{"formula": "sillenite-type bismuth silicon oxide", "xc": "HSE06", "theoretical smallest direct gap [eV]": 3.92}
{"formula": "Li2LuHfN3", "sg": "No. 160", "xc": "HSE06", "theoretical smallest direct gap [eV]": 3.00, "theoretical E_g (with SOC) [eV]": 2.33}
{"formula": "Mg3Nb6O11", "sg": "No. 164", "xc": "HSE06", "theoretical smallest direct gap [eV]": 1.68}
{"formula": "Eu2MoO6", "sg": "No. 15", "xc": "HSE06", "theoretical smallest direct gap [eV]": 2.12}